With DFT (r2SCAN), we obtain for the LaBiAl2O6 (01-12) surface (R3) an E_surf of 1.32 J m-2. With DFT (r2SCAN), we obtain for the Ac4Cu2Te3 (20-3) surface (C2/m) (remark: perhaps lowered by a distortion) an E_surf of 0.54 J m-2. With DFT (r2SCAN), we obtain for the Ta3Co2Si (110) surface (Fd-3m) an E_surf of 2.82 J m-2. Calculations on the ZnSnSbP (31-1) surface (Cc) with r2SCAN+rVV10 yield an E_surf of 0.75 J m-2.